Calculated properties

When an O atom (bonded to 3 In; 3.95 Å from the defect) at interstitial H (charge +1; as a hydroxyl; nearest metals Zn at 2.5 Å, In at 2.7 Å, Ga at 3.2 Å, Ga at 3.4 Å and Zn at 3.5 Å) in low-density non-crystalline InGaZnO₄ (mass density 5.24 g/cm³) is calculated with DFT-r2SCAN (remark: not checked against measurements; a learned potential made the glass; without the cell's charged background, about 0.2 eV higher per unit of positive charge; with the core hole its sign may differ), the O 1s XPS binding energy shift (initial-state approximation) referenced to the mean of all O sites in the defect-free film is -0.43 eV and the defect-induced initial-state shift in the O 1s binding energy of the same atom is 0.06 eV.